oxygen vacancy near the a-Y<sub>2</sub>O<sub>3</sub>/a-SiO<sub>2</sub> interface, 4.3 Å deep in the a-SiO<sub>2</sub> layer measured from interface 1, bonded to 2 Si
functional: DFT-HSE06
remark: one site in one model; a metastable level; this method missed its lab check; includes rebonding
vertical defect level above the valence band edge of amorphous Y<sub>2</sub>O<sub>3</sub>, charge state +1 to 0: 4.87 eV
relaxation energy after the vertical transition from charge +1 to 0: 4.37 eV
ΔQ = (Σ m<sub>i</sub> ΔR_i²)^½ between charge states +1 and 0: 11.4 amu^½ Å